We ran SevenNet-0 (machine-learned potential) on ordered Cd<sub>0.8</sub>Hg<sub>0.2</sub>O [I4/m, #87] and found that its shear modulus (Hill average) is 37.01 GPa, its Young's modulus (Hill average) is 101.3 GPa, its elastic constant C11 is 170.5 GPa, its elastic constant C12 is 102.8 GPa, its elastic constant C13 is 108.8 GPa and its elastic constant C33 is 173.6 GPa. We ran r²SCAN+rVV10 on a neutral missing O atom (6-fold site) in ordered Ba<sub>0.5</sub>Ca<sub>0.5</sub>TaO<sub>3</sub> [P4/mmm, #123] (30-atom simulation cell, with respect to the elemental phases) (remark: doubtful: a label or description may not fit the structure that was computed) and found that its defect formation energy is 6.86 eV. We ran rVV10 on an isolated sheet of AgSb<sub>2</sub>Te<sub>4</sub> [R-3m, #166] (1-layer) and found that its density of states within about 0.2 eV of the Fermi level is 0.552 states/eV per atom. When Li substituting for Ga in Cu6ZnGa [P-6m2] (1 in 6) is calculated with r²SCAN+SOC (remark: doubtful: it includes the strain energy of another functional's geometry), the substitution energy is 0.41 eV. We ran HSE on Gd substituting for In (4-fold site) in InTe [I4/mcm] (1 in 16) and found that its calculated gap between filled and empty levels is 0.000 eV. When molybdenum oxide tetrachloride (MoOCl<sub>4</sub>) [I4, #79] is calculated with LDA, the volume is 19.5 Å³/atom. We ran DD-r²SCANH on a neutral missing Se atom (site 4 of 7) in barium aluminum selenide BaAl<sub>4</sub>Se<sub>7</sub> [Pc, #7] (cell size N<sub>atoms</sub> = 24) and found that its calculated widest gap near the Fermi level is 3.291 eV and its calculated gap between filled and empty levels is 3.291 eV. We ran HSE on the (100) intermetallic Nb<sub>2</sub>WMo<sub>8</sub> surface [C2/m, #12] (7.8 Å thick film) and found that its work function is 3.91 eV. We ran MS1 on the (110) facet of calcium silicon nitride (CaSiN<sub>2</sub>) [I-42d, #122] (9.2 Å thick film) and found that its ionization energy is 4.39 eV. When the neutral Li interstitial in Fr<sub>2</sub>GeAs<sub>2</sub> [C2/c, #15] (cell size N<sub>atoms</sub> = 30) is calculated with HSE, the calculated widest gap near the Fermi level is 0.814 eV and the calculated gap between filled and empty levels is 0.000 eV. We ran GGA-PBEsol on Nb substituting for Zr (next to 3 Ir and 4 P) in zirconium iridium phosphide Zr<sub>2</sub>IrP [P-1, #2] (1 out of 16) and found that its density of states within about 0.4 eV of the Fermi level is 0.683 states/eV per atom. We ran r²SCAN-L on a neutral missing Y atom in intermetallic YGa<sub>3</sub>Al<sub>2</sub> [P-3m1, #164] (36-atom simulation cell, with respect to the elemental phases) (remark: doubtful: it includes the strain energy of another functional's geometry) and found that its defect formation energy is 3.33 eV. We ran r²SCAN on ordered In<sub>0.5</sub>Al<sub>0.5</sub>Sb [P3m1, #156] and found that its calculated band gap is 0.84 eV. When the (010) In<sub>3</sub>AsS<sub>3</sub> surface [Cm, #8] (6.1 Å thick film) is calculated with rMS-RPBEl, the electron affinity is 4.19 eV. We ran r²SCAN on Ti3Mo3Ge2Si [P-62m] and found that its density of states within about 0.2 eV of the Fermi level is 0.761 states/eV per atom. We ran r²SCAN+D3(BJ)-ATM on Y substituting for Zr in Hf3ZrS7Te [P3m1] (1 in 4) and found that its density of states within about 0.4 eV of the Fermi level is 0.108 states/eV per atom. When a slab cut parallel to the (100) plane of ordered W<sub>0.5</sub>Mo<sub>0.5</sub> (thickness ~8 Å, Nb replacing the outermost Mo atoms) is calculated with r²SCAN, the density of states within about 0.2 eV of the Fermi level is 0.745 states/eV per atom. We ran HSE on the (100) surface of Ti2Zn5Si [Pbam] (8.2 Å film) and found that its density of states within about 0.2 eV of the Fermi level is 0.385 states/eV per atom. We ran HSE on a neutral missing O atom (site 3 of 6) in RbAuI<sub>4</sub>O<sub>12</sub> [P1, #1] (cell size N<sub>atoms</sub> = 36) and found that its mean outward shift of the defect site's first shell of neighbours is -0.208 Å and its largest shift of a host atom is 0.386 Å. When Cs<sub>2</sub>WOCl<sub>5</sub> [I4mm, #107] is calculated with GGA-PBEsol, the energy of formation is -1.67 eV/atom. When alpha-copper diarsenate is calculated with B3PW91 (remark: not the ground state), the calculated widest gap near the Fermi level is 3.112 eV, the calculated gap between filled and empty levels is 3.112 eV and the largest spin moment on one atom is 0.759 μB. We ran r²SCAN on RhNi3Al4 [P4/mmm] and found that its energy of formation is -0.79 eV/atom. We ran HSE on ordered RbAl<sub>0.25</sub>In<sub>0.75</sub>BiH [P3m1, #156] and found that its density is 5.247 g/cm³, its mean distance to the nearest neighbour is 2.310 Å, its lattice constant a is 9.348 Å, its lattice constant c is 6.496 Å, its mean distance from In to its nearest neighbour is 1.833 Å and its mean distance from Al to its nearest neighbour is 1.650 Å. We ran r²SCAN+D3(BJ) on the neutral H interstitial in copper zirconium bromide CuZrBr<sub>6</sub> [C2, #5] (32-atom simulation cell, with respect to the elemental phases) and found that its defect formation energy is 0.01 eV. When the (11-20) surface of Pd2NiAu [R-3m] (9.6 Å film) is calculated with EAM (force field), the surface energy is 1.53 J/m2. When intermetallic Hf<sub>2</sub>V<sub>3</sub>Fe [R-3m, #166] is calculated with r²SCAN-L, the density of states within about 0.4 eV of the Fermi level is 1.109 states/eV per atom. When intermetallic PdSn<sub>4</sub> [P4/nbm, #125] is calculated with HISS, the calculated band gap is 0.00 eV. We ran r²SCAN on Ti substituting for Nb (next to 2 Nb, 4 Ni and 6 Rh) in intermetallic NbRhNi [Amm2, #38] (with 12.5% titanium) and found that its density of states within about 0.4 eV of the Fermi level is 0.658 states/eV per atom. We ran r²SCAN on the (0001) facet of trilithium arsenide (Li<sub>3</sub>As) [P6<sub>3</sub>/mmc, #194] (15.6 Å thick film) and found that its surface energy is 0.48 J/m2. We ran r²SCAN+rVV10 on the neutral N interstitial in lanthanum yttrium telluride LaY<sub>3</sub>Te<sub>4</sub> [Cmmm, #65] (cell size N<sub>atoms</sub> = 48) and found that its density of states within about 0.4 eV of the Fermi level is 0.557 states/eV per atom. When Cu substituting for Zn (site 1 of 2) in HgZn3S4 [Pmn21] (1 in 12) is calculated with DD-r²SCANH, the calculated widest gap near the Fermi level is 1.381 eV, the calculated gap between filled and empty levels is 1.065 eV, the net spin moment of the cell is 1 μB and the largest spin moment on one atom is 0.504 μB. When a neutral aluminum-site vacancy (V_{Al}) in Cu₂ZnAlTe₄ [#121] (supercell of 32 atoms) is calculated with HISS, the density of states within about 0.4 eV of the Fermi level is 0.441 states/eV per atom.